First-principles data

According to transition-state theory with Eckart tunneling on ωB97M-V//ωB97X-D3(BJ), the ligand-exchange pathway from AlH(CH3)2 + SiH(CH3)3 to AlH2(CH3) + Si(CH3)4 in the gas phase (remark: not checked against measurements) has a log10(k_∞/cm³ molecule⁻¹ s⁻¹) at 100 °C of -28.4, a log10(k_∞/cm³ molecule⁻¹ s⁻¹) at 200 °C of -25.6, a log10(k_∞/cm³ molecule⁻¹ s⁻¹) at 300 °C of -23.7 and a log10(k_∞/cm³ molecule⁻¹ s⁻¹) at 400 °C of -22.4.
At the transition-state theory with Eckart tunneling on r2SCAN-D4//ωB97X-D3(BJ) level, the gas-phase oxidative addition Ru(cod)(CO)2 + SiH2Cl2 → Ru(SiH2Cl)(cod)Cl(CO)2 (cod: 1,5-cyclooctadiene) (remark: the same calculation in ωB97M-V missed its lab check on rates; overstated, as the saddle lies below the reactants; may be far slower at low pressure) shows a log10(k_∞/cm³ molecule⁻¹ s⁻¹) at 100 °C of -17.3, a log10(k_∞/cm³ molecule⁻¹ s⁻¹) at 200 °C of -17.1, a log10(k_∞/cm³ molecule⁻¹ s⁻¹) at 300 °C of -17.0 and a log10(k_∞/cm³ molecule⁻¹ s⁻¹) at 400 °C of -16.8.
At the transition-state theory with Eckart tunneling on PW6B95-D3(BJ)//ωB97X-D3(BJ) level, the gas-phase protolysis TaHCl4 + H2 → TaH2Cl3 + HCl (remark: the same calculation in ωB97M-V missed its lab check on rates) shows a log10(k_∞/cm³ molecule⁻¹ s⁻¹) at 100 °C of -31.3, a log10(k_∞/cm³ molecule⁻¹ s⁻¹) at 200 °C of -27.1, a log10(k_∞/cm³ molecule⁻¹ s⁻¹) at 300 °C of -24.4 and a log10(k_∞/cm³ molecule⁻¹ s⁻¹) at 400 °C of -22.5.
According to transition-state theory with Eckart tunneling on r2SCAN-D4//ωB97X-D3(BJ), the gas-phase transfer of the ethyl ligand from CpRu(CO)2Et to BCl3, yielding CpRu(CO)2Cl and BCl2CH2CH3 (remark: not checked against measurements) has a log10(k_∞/cm³ molecule⁻¹ s⁻¹) at 100 °C of -22.2, a log10(k_∞/cm³ molecule⁻¹ s⁻¹) at 200 °C of -20.8, a log10(k_∞/cm³ molecule⁻¹ s⁻¹) at 300 °C of -19.8 and a log10(k_∞/cm³ molecule⁻¹ s⁻¹) at 400 °C of -19.2.
At the transition-state theory with Eckart tunneling on CCSD(T)//ωB97X-D3(BJ) level, the ligand-exchange pathway from CrO2Cl2 + SiH2Cl2 to CrH(O)2Cl + SiHCl3 in the gas phase (remark: not checked against measurements; its basis overbinds saddles with such heavy atoms, so the barrier is probably too low) shows a log10(k_∞/cm³ molecule⁻¹ s⁻¹) at 100 °C of -28.6, a log10(k_∞/cm³ molecule⁻¹ s⁻¹) at 200 °C of -25.7, a log10(k_∞/cm³ molecule⁻¹ s⁻¹) at 300 °C of -23.8 and a log10(k_∞/cm³ molecule⁻¹ s⁻¹) at 400 °C of -22.5.
At the transition-state theory with Eckart tunneling on ωB97M-V//ωB97X-D3(BJ) level, the gas-phase activation of H2O by Ir(Me-amd)(CO) to give the oxidative addition product IrH(Me-amd)(OH)(CO) (Me-amd: N,N'-dimethylacetamidinate) (remark: this method missed its lab check on rates; overstated, as the saddle lies below the reactants; may be far slower at low pressure) shows a log10(k_∞/cm³ molecule⁻¹ s⁻¹) at 100 °C of -10.0, a log10(k_∞/cm³ molecule⁻¹ s⁻¹) at 200 °C of -10.8, a log10(k_∞/cm³ molecule⁻¹ s⁻¹) at 300 °C of -11.3 and a log10(k_∞/cm³ molecule⁻¹ s⁻¹) at 400 °C of -11.6.
According to transition-state theory with Eckart tunneling on ωB97M-V//ωB97X-D3(BJ), the gas-phase protolysis ScCp2Cl + HI → ScCpClI + CpH (remark: this method missed its lab check on rates) has a log10(k_∞/cm³ molecule⁻¹ s⁻¹) at 100 °C of -17.2, a log10(k_∞/cm³ molecule⁻¹ s⁻¹) at 200 °C of -16.5, a log10(k_∞/cm³ molecule⁻¹ s⁻¹) at 300 °C of -16.1 and a log10(k_∞/cm³ molecule⁻¹ s⁻¹) at 400 °C of -15.8.
At the transition-state theory with Eckart tunneling on ωB97M-V//ωB97X-D3(BJ) (ωB97X-V for some structures) level, the insertion WF6(g) + GeH2(g) → W(GeH2F)F5(g) (remark: this method missed its lab check on rates; may be far slower at low pressure) shows a log10(k_∞/cm³ molecule⁻¹ s⁻¹) at 100 °C of -15.7, a log10(k_∞/cm³ molecule⁻¹ s⁻¹) at 200 °C of -15.1, a log10(k_∞/cm³ molecule⁻¹ s⁻¹) at 300 °C of -14.6 and a log10(k_∞/cm³ molecule⁻¹ s⁻¹) at 400 °C of -14.3.